DFT results

When a neutral indium vacancy (V$_{In}$) (site 3 of 8) in In$_8$P$_4$As$_3$Sb (space group Cm) (vs. pure elements, 32 atoms/cell) is calculated with LDA (remark: doubtful: it includes the strain energy of another functional's geometry), the formation energy is 3.97 eV.

When a neutral palladium vacancy (V$_{Pd}$) in Sr$_2$PdAl (space group R3m) (vs. pure elements, 28 atoms/cell) is calculated with r2SCAN, the formation energy is 2.27 eV.

We ran HSE06 on a neutral barium-on-copper antisite (Ba$_{Cu}$) in Ba$_2$CuO$_2$F$_2$ (space group I4/mmm) (vs. pure elements, 35 atoms/cell) (remark: doubtful: it includes the strain energy of another functional's geometry) and found that its formation energy is -0.25 eV.

When a neutral vanadium vacancy (Vac$_{V}$) in VB$_3$ (space group C2/m) (24-atom cell, V-rich growth conditions) is calculated with LDA (remark: doubtful: it includes the strain energy of another functional's geometry), the formation energy is 5.28 eV.

We ran MACE-MPA-0 (machine-learned potential) on a neutral oxygen vacancy (V$_{O}$) in NpOSe (space group P4/nmm) (vs. pure elements, 24 atoms/cell) and found that its formation energy is 4.74 eV.

We ran PET-OMat-S (machine-learned potential) on a neutral aluminum-on-lanthanum antisite (Al$_{La}$) in LaIr$_2$Al$_3$ (space group Cmcm) (vs. pure elements, 24 atoms/cell) and found that its formation energy is 2.14 eV.

We ran PBEsol on a neutral copper-on-zirconium antisite (Cu$_{Zr}$) in ZrNi$_4$Cu (space group F$\bar{4}$3m) (vs. pure elements, 24 atoms/cell) and found that its formation energy is 3.95 eV.

We ran PET-MAD-S 1.6 (machine-learned potential) on a neutral scandium vacancy (V$_{Sc}$) in ScPd$_2$Pb (space group Fm$\bar{3}$m) (vs. pure elements, 32 atoms/cell) and found that its formation energy is 2.76 eV.

When a neutral selenium-on-tellurium antisite (Se$_{Te}$) (site 1 of 3) in MgCd$_3$SeTe$_3$ (space group R3m) (vs. pure elements, 32 atoms/cell) is calculated with PBEsol, the formation energy is -0.42 eV.

When a neutral iron vacancy (V$_{Fe}$) (13-fold site) in Th2Zn17-type Y$_2$Fe$_{17}$ (38-atom cell, Y-rich growth conditions) is calculated with r2SCAN, the formation energy is 2.43 eV.

When a neutral tin vacancy (V$_{Sn}$) in a sheet of SnZnTe$_2$ (vs. pure elements, 36 atoms/cell) is calculated with r2SCAN+SOC (remark: doubtful: it includes the strain energy of another functional's geometry), the formation energy is 1.37 eV.

We ran rVV10 on a neutral Mn-on-At antisite in MnAt2 (space group C2/m) (36-atom cell, Mn-rich) and found that its formation energy is 3.53 eV.

We ran PET-OMat-S+D3(BJ) (machine-learned potential) on a neutral I vacancy (2-fold site) in AlBrI2 (space group Cm) (36-atom cell, from the pure elements) and found that its formation energy is 3.28 eV.

When a neutral thallium-on-cobalt antisite (Tl$_{Co}$) in thallium cobalt trichloride (space group P6$_3$/mmc) (vs. pure elements, 30 atoms/cell) is calculated with r2SCAN, the formation energy is 1.25 eV.

We ran rev-vdW-DF2 on a neutral tantalum-on-titanium antisite (Ta$_{Ti}$) in Ti$_2$Ta$_4$Nb (space group P$\bar{1}$) (vs. pure elements, 35 atoms/cell) (remark: doubtful: it includes the strain energy of another functional's geometry) and found that its formation energy is -0.01 eV.

When a neutral strontium vacancy (V$_{Sr}$) in SrLaRu$_2$Ge$_2$ (space group P4mm) (vs. pure elements, 24 atoms/cell) is calculated with r2SCAN, the formation energy is 2.02 eV.

When a neutral aluminum-on-silicon antisite (Al$_{Si}$) in Co$_2$Al$_3$Si (space group Fd$\bar{3}$m) (vs. pure elements, 24 atoms/cell) is calculated with PBEsol, the formation energy is 0.33 eV.

We ran LDA on a neutral S vacancy (site 2 of 6) in Hf3Zr2S6Se4 (space group P3m1) (45-atom cell, from the pure elements) (remark: doubtful: it includes the strain energy of another functional's geometry) and found that its formation energy is 3.76 eV.

We ran HSE06 on a neutral silver-on-platinum antisite (Ag$_{Pt}$) in PtAu$_4$Ag (space group Cmc2$_1$) (vs. pure elements, 36 atoms/cell) (remark: doubtful: it includes the strain energy of another functional's geometry) and found that its formation energy is -0.21 eV.

When a neutral antimony vacancy (V$_{Sb}$) (next to 4 Ga) in InGa$_4$As$_2$Sb$_3$ (space group Cm) (vs. pure elements, 30 atoms/cell) is calculated with r2SCAN (remark: doubtful: it includes the strain energy of another functional's geometry), the formation energy is 3.33 eV.

When a neutral Ga-on-Ag antisite in AgZn2GaO4 (space group I-42m) (32-atom cell, from the pure elements) is calculated with SevenNet-0+D3(BJ) (machine-learned potential), the formation energy is -0.88 eV.

When a neutral indium-on-aluminum antisite (In$_{Al}$) (next to 4 P) in In$_5$Al$_2$P$_4$Sb$_3$ (space group Cm) (vs. pure elements, 42 atoms/cell) is calculated with GAM (remark: doubtful: it includes the strain energy of another functional's geometry), the formation energy is -0.64 eV.

When the neutral germanium self-interstitial (Ge$_{i}$) in La$_8$Ge$_5$Sn (space group I$\bar{4}$) (vs. pure elements, 28 atoms/cell) is calculated with HSE06 (remark: doubtful: it includes the strain energy of another functional's geometry), the formation energy is 0.86 eV.

We ran r2SCAN+D3(BJ)-ATM on a neutral sulfur-on-selenium antisite (S$_{Se}$) in CdZn$_3$S$_3$Se (space group Cm) (vs. pure elements, 32 atoms/cell) and found that its formation energy is -0.28 eV.

We ran LAK on a neutral oxygen vacancy (V$_{O}$) (4-fold site) in SrPtO$_3$ (space group Cmcm) (vs. pure elements, 30 atoms/cell) (remark: doubtful: it includes the strain energy of another functional's geometry) and found that its formation energy is 2.71 eV.

We ran r2SCAN on the neutral strontium self-interstitial (Sr$_{i}$) in SrCu$_3$Ge$_2$ (space group P6$_3$/mmc) (vs. pure elements, 36 atoms/cell) and found that its formation energy is 2.58 eV.

We ran PET-OMat-S (machine-learned potential) on a neutral argon interstitial (Ar$_{i}$) in RbMgBiCl$_6$ (space group P312) (vs. pure elements, 27 atoms/cell) and found that its formation energy is 0.73 eV.

We ran PBEsol on a neutral palladium vacancy (V$_{Pd}$) (site 2 of 4) in Y$_3$Pd$_8$Cu (space group Cm) (vs. pure elements, 36 atoms/cell) and found that its formation energy is 1.74 eV.

We ran HSE06 on a neutral germanium vacancy (V$_{Ge}$) (site 1 of 2) in Si$_4$CGe$_3$ (space group P$\bar{4}$m2) (vs. pure elements, 64 atoms/cell) (remark: doubtful: it includes the strain energy of another functional's geometry) and found that its formation energy is 1.97 eV.

We ran SOGGA11 on a neutral hydrogen interstitial (H$_{i}$) in Y$_4$RuIr$_2$ (space group R$\bar{3}$m) (vs. pure elements, 28 atoms/cell) (remark: doubtful: it includes the strain energy of another functional's geometry) and found that its formation energy is -0.37 eV.

When a neutral yttrium vacancy (V$_{Y}$) (11-fold site) in Y$_6$Ga$_2$Al (space group P$\bar{6}$2m) (vs. pure elements, 27 atoms/cell) is calculated with r2SCAN, the formation energy is 1.95 eV.

When a neutral Sc vacancy (site 2 of 2) in YScO3 (space group R3) (30-atom cell, from the pure elements) is calculated with HSE06, the formation energy is 13.56 eV.